Computed values

[r2SCAN meta-GGA] Pt9InAl2 (P4/mmm, No. 123) (remark: metallic, and in good metals electrons carry most of the heat): K/μ = 2.84, speed of sound (longitudinal) = 4.45 km s⁻¹, shear wave velocity = 2.18 km s⁻¹, vm = 2.44 km s⁻¹, Debye temperature = 294 K, minimum lattice thermal conductivity κ_min = 0.80 W/m-K
[r2SCAN meta-GGA] KNd(SO4)2 (P2_1/c, No. 14): K/μ = 1.62, speed of sound (longitudinal) = 4.60 km s⁻¹, shear wave velocity = 2.68 km s⁻¹, vm = 2.97 km s⁻¹, Debye temperature = 369 K, minimum lattice thermal conductivity κ_min = 0.97 W/m-K
[r²SCAN+U] La3Ti3O8Se2 (P2_1/m, No. 11): K/μ = 2.19, speed of sound (longitudinal) = 5.63 km s⁻¹, shear wave velocity = 3.00 km s⁻¹, vm = 3.35 km s⁻¹, Debye temperature = 397 K, minimum lattice thermal conductivity κ_min = 1.0 W/m-K
[r²SCAN+U] LiMo6Cl13 (P-1, No. 2): K/μ = 1.60, speed of sound (longitudinal) = 2.07 km s⁻¹, shear wave velocity = 1.21 km s⁻¹, vm = 1.34 km s⁻¹, Debye temperature = 134 K, minimum lattice thermal conductivity κ_min = 0.28 W/m-K
[r2SCAN meta-GGA] Mg2Cu2Ga3 (C2/m, No. 12) (remark: metallic, and in good metals electrons carry most of the heat): K/μ = 2.06, speed of sound (longitudinal) = 4.89 km s⁻¹, shear wave velocity = 2.66 km s⁻¹, vm = 2.96 km s⁻¹, Debye temperature = 350 K, minimum lattice thermal conductivity κ_min = 0.89 W/m-K
[r²SCAN+rVV10] YSiTe3 (P-31m): K/μ = 1.56, speed of sound (longitudinal) = 2.90 km s⁻¹, shear wave velocity = 1.71 km s⁻¹, vm = 1.89 km s⁻¹, Debye temperature = 175 K, minimum lattice thermal conductivity κ_min = 0.34 W/m-K
[r2SCAN meta-GGA] SrPd2Si2 (P4/nmm, No. 129) (remark: metallic, and in good metals electrons carry most of the heat): K/μ = 2.32, speed of sound (longitudinal) = 4.97 km s⁻¹, shear wave velocity = 2.60 km s⁻¹, vm = 2.91 km s⁻¹, Debye temperature = 327 K, minimum lattice thermal conductivity κ_min = 0.81 W/m-K
[r2SCAN meta-GGA] Sc4ZnGaAl2 (R-3m, No. 166) (remark: metallic, and in good metals electrons carry most of the heat): K/μ = 1.79, speed of sound (longitudinal) = 5.94 km s⁻¹, shear wave velocity = 3.36 km s⁻¹, vm = 3.74 km s⁻¹, Debye temperature = 418 K, minimum lattice thermal conductivity κ_min = 0.99 W/m-K
[r2SCAN meta-GGA] Ca2Zn6Al (P-3m1, No. 164) (remark: metallic, and in good metals electrons carry most of the heat): K/μ = 4.69, speed of sound (longitudinal) = 4.01 km s⁻¹, shear wave velocity = 1.63 km s⁻¹, vm = 1.85 km s⁻¹, Debye temperature = 208 K, minimum lattice thermal conductivity κ_min = 0.58 W/m-K
[r2SCAN meta-GGA] Sc2Ga2Al (Fdd2) (remark: metallic, and in good metals electrons carry most of the heat): K/μ = 1.61, speed of sound (longitudinal) = 5.91 km s⁻¹, shear wave velocity = 3.45 km s⁻¹, vm = 3.82 km s⁻¹, Debye temperature = 430 K, minimum lattice thermal conductivity κ_min = 1.0 W/m-K
[r²SCAN+U] AgNiFeF6 (P-31c, No. 163): K/μ = 3.17, speed of sound (longitudinal) = 4.18 km s⁻¹, shear wave velocity = 1.97 km s⁻¹, vm = 2.22 km s⁻¹, Debye temperature = 276 K, minimum lattice thermal conductivity κ_min = 0.79 W/m-K
[r²SCAN+rVV10] Zr2TaSe6 (C2/m, No. 12) (remark: metallic, and in good metals electrons carry most of the heat): K/μ = 1.87, speed of sound (longitudinal) = 3.17 km s⁻¹, shear wave velocity = 1.77 km s⁻¹, vm = 1.97 km s⁻¹, Debye temperature = 201 K, minimum lattice thermal conductivity κ_min = 0.44 W/m-K